DFT results

Calculations on CaLa₄N₄(101) surface in I4/m (thickness t = 8.9 Å) with PET-OMat-S (machine-learned potential) yield a γ_surf of 0.4 J/m^2.
Calculations on aluminum substituting for gallium (AlGa) (5-fold site) in Y₃Au₇Ga₄ in P1̄ (1 out of 8) with HSE yield a DOS within ~0.4 eV of E_F of 0.390 states/eV per atom.
Calculations on AgZnGaS₃(010) surface in Cm (thickness t = 9.5 Å) with GGA-PBEsol yield a conduction band minimum below the vacuum level of 4.1 eV.
With r2SCAN+rVV10, we obtain for CsPb₂Cl₅(100) surface in Immm (thickness t = 6.5 Å) a conduction band minimum below the vacuum level of 2.9 eV.
With HSE, we obtain for sodium peroxide(100) surface in Immm (thickness t = 12.5 Å) a calculated band gap E_g of 3.0 eV.
Calculations on SrCa3Zn2 in P4mm with r2SCAN+SOC yield a DOS within ~0.4 eV of E_F of 0.778 states/eV per atom.
Calculations on a neutral platinum-on-iridium antisite (PtIr) in Sc₄IrPt₂Zn in R3̄m (32-atom supercell, elemental reference states) with r2SCAN+SOC (remark: doubtful: it includes the strain energy of another functional's geometry) yield a formation energy E_f of -0.4 eV.
With r²SCAN, we obtain for Zr₄FeRu₃Co₁₆ in P4̄3m a density ρ of 8.948 g/cm^3, a ⟨d_NN⟩ of 2.516 angstrom, a lattice parameter a of 6.763 angstrom, an average distance between Fe and its 16 nearest neighbours of 2.835 angstrom and an average distance between Ru and its 16 nearest neighbours of 2.836 angstrom.
With optPBE-vdW, we obtain for CrMn₂Co(110) surface in P4/mmm (thickness t = 4.0 Å) (remark: doubtful) a workfunction of 4.8 eV.
Calculations on Zr2PdGe2 in P4/mbm with SevenNet-l3i5 (machine-learned potential) yield a Hill-averaged shear modulus G_H of 50.46 GPa, a Hill-averaged Young's modulus of 133.8 GPa, an elastic stiffness coefficient c11 of 170.1 GPa, an elastic stiffness coefficient c12 of 93.76 GPa, an elastic stiffness coefficient c13 of 110.9 GPa and an elastic stiffness coefficient c33 of 187.3 GPa.
Calculations on Ti₂SnPtS₈ in P3m1 with PBEsol+SOC yield a calculated energy of the lowest unoccupied state relative to the highest occupied state of 0.116 eV.
With HSE, we obtain for the (100) surface of MgHgS2 in Pna21 (14.2 Å film) a calculated band gap E_g of 2.5 eV.
Calculations on TiCo₂Si(110) surface in Fm3̄m (thickness t = 4.0 Å) with r²SCAN yield a γ_surf of 2.3 J/m^2.
With HSE, we obtain for Cu₂CdSiSSe₃(010) surface in Cm (thickness t = 4.0 Å) a calculated lowest direct band-gap energy E_dir of 3.039 eV.
With BEEF-vdW, we obtain for Ba₆Sr₈Ni in R3̄ a DOS within ~0.4 eV of E_F of 1.400 states/eV per atom.
With r²SCAN, we obtain for a neutral Pd-on-Sc antisite (4-fold site) in Sc6PdSi2 in P31m (27-atom cell, from the pure elements) a formation energy E_f of -1.2 eV.